Computed values

According to r²SCAN, LiYAgP2 (space group Pmmm) (+2% uniaxial strain along [010]) has a density of states within about 0.2 eV of the Fermi level of 0.311 states/eV per atom.

At the PBE level, hcp Rh (space group P63/mmc) (-0.5% uniaxial strain along [0001]) shows a density of states within about 0.2 eV of the Fermi level of 1.740 states/eV per atom, an energy relative to the unstrained cell of 0.229 meV/atom and a uniaxial stress, positive in tension of -1.532 GPa.

At the rev-vdW-DF2 level, moncheite (platinum ditelluride) shows a density of states within about 0.2 eV of the Fermi level of 0.430 states/eV per atom.

According to PBE, PdFe (space group No. 221) (cell parameters taken from CoFe) has a density of states within about 0.2 eV of the Fermi level of 1.282 states/eV per atom, a mean Fermi velocity of 3.129 10⁵ m/s, a spin polarisation near the Fermi level of -83.84 % and a largest spin moment on one atom of 2.839 μB. In the lab, unstrained PdFe (CuAuI type, P4/mmm) shows an ordered moment of 2.85 μB (for Fe).

At the LDA level, YAu2Tl (space group No. 225) (at a pressure of 1.5 GPa) shows a density of states within about 0.2 eV of the Fermi level of 0.443 states/eV per atom and a mean Fermi velocity of 8.548 10⁵ m/s.

According to LDA, HfTiC (space group R3m) has a density of states within about 0.2 eV of the Fermi level of 0.604 states/eV per atom and a mean Fermi velocity of 3.138 10⁵ m/s.

According to PBEsol, Sr2NbTiO6 (space group No. 123) (at a pressure of 4 GPa) has a density of states within about 0.2 eV of the Fermi level of 0.183 states/eV per atom.

According to PBE, LiDy4FeCd2 (space group No. 166) has a density of states within about 0.2 eV of the Fermi level of 6.554 states/eV per atom, a spin polarisation near the Fermi level of -89.60 % and a largest spin moment on one atom of 4.680 μB.

At the rev-vdW-DF2 level, CdSnSbBi (space group No. 25) shows a density of states within about 0.2 eV of the Fermi level of 0.460 states/eV per atom and a mean Fermi velocity of 6.904 10⁵ m/s.

At the PBEsol level, Hf3W3Sb2 (space group R32) (on the lattice of Ti3W3Sb2) shows a density of states within about 0.2 eV of the Fermi level of 0.390 states/eV per atom.

At the LDA level, FeCO3 (ferrous carbonate) (space group No. 167) (cell parameters taken from CoCO3) shows a density of states within about 0.2 eV of the Fermi level of 0.942 states/eV per atom, a spin polarisation near the Fermi level of -100 % and a largest spin moment on one atom of 3.538 μB. When unstrained FeCO3 (calcite type, R-3c) is measured, the ordered moment is 5 μB (for Fe, neutron diffraction).

According to PBEsol, ordered PdIn0.5Al1.5 (space group No. 42) has a density of states within about 0.2 eV of the Fermi level of 0.405 states/eV per atom.

At the PBE level, ordered NiSi0.25Ge0.75 (space group No. 6) shows a density of states within about 0.2 eV of the Fermi level of 0.296 states/eV per atom.

At the PBE level, Mn3FeSi4 (space group No. 146) shows a density of states within about 0.2 eV of the Fermi level of 0.738 states/eV per atom, a spin polarisation near the Fermi level of -46.65 % and a largest spin moment on one atom of 0.948 μB.

According to WC, PtPdGe2 (space group No. 26) (cell parameters taken from PtNiGe2) has a density of states within about 0.2 eV of the Fermi level of 0.233 states/eV per atom.

According to PBEsol, HfOs (space group Pm-3m) has a density of states within about 0.2 eV of the Fermi level of 0.178 states/eV per atom.

According to RPBE, CoCuSbP (space group No. 156) (biaxially strained by +2% in the (11-20) plane, cell otherwise fixed) has a density of states within about 0.2 eV of the Fermi level of 0.569 states/eV per atom, a mean Fermi velocity of 4.610 10⁵ m/s, an energy relative to the unstrained cell of 7.998 meV/atom and a mean in-plane stress, positive in tension of 3.640 GPa.

According to PBE, beta-manganese dioxide (space group No. 136) (remark: not the ground state; doubtful) has a density of states within about 0.2 eV of the Fermi level of 0.101 states/eV per atom and a spin polarisation near the Fermi level of 47.57 %.

According to r²SCAN, Cr6SiAs (space group No. 200) (remark: doubtful) has a density of states within about 0.2 eV of the Fermi level of 0.700 states/eV per atom.

At the rSCAN level, InCrCN (space group No. 123) shows a density of states within about 0.2 eV of the Fermi level of 0.378 states/eV per atom, a mean Fermi velocity of 4.740 10⁵ m/s, a spin polarisation near the Fermi level of 40.11 % and a largest spin moment on one atom of 2.970 μB.

At the PBE level, TiTaNb2Co4 (space group Amm2) (-1.6% uniaxial strain along [001]) shows a density of states within about 0.2 eV of the Fermi level of 0.891 states/eV per atom.

According to rSCAN, a sheet of MoReS2Se2 (uniaxially strained in-plane by +4.5%, normal to a shortest lattice vector) has a density of states within about 0.2 eV of the Fermi level of 0.493 states/eV per atom.

At the PBEsol level, tetragonal diiron arsenide (space group No. 129) ((001) biaxial strain, ε = +1.5%) shows a density of states within about 0.2 eV of the Fermi level of 0.899 states/eV per atom, a spin polarisation near the Fermi level of -70.11 % and a largest spin moment on one atom of 2.555 μB. Experiment gives unstrained Fe2As (P4/nmm) an ordered moment of 1.28 μB (for Fe, 290 K, Fe I site).

At the PBE level, Hf2ZrMoN4 (space group No. 99) shows a density of states within about 0.2 eV of the Fermi level of 0.466 states/eV per atom.